wurtzite AlN, B_Al-Ge_Al complex, 0 charge state, S = 1/2, symmetry close to C1
functional: r2SCAN on HSE06 geometries
remark: this charge is never the stable one
net unpaired spin on all aluminum atoms combined: 0.13 electrons
net unpaired spin on all boron atoms combined: 0.02 electrons
net unpaired spin on all germanium atoms combined: 0.29 electrons
net unpaired spin on all nitrogen atoms combined: 0.56 electrons

α-Al₂O₃, Au_Al, -1 charge state, S = 1/2, symmetry close to C1
functional: DD-PBE0 on HSE06 geometries
net unpaired spin on all aluminum atoms combined: 0.00 electrons
net unpaired spin on all gold atoms combined: 0.59 electrons
net unpaired spin on all oxygen atoms combined: 0.41 electrons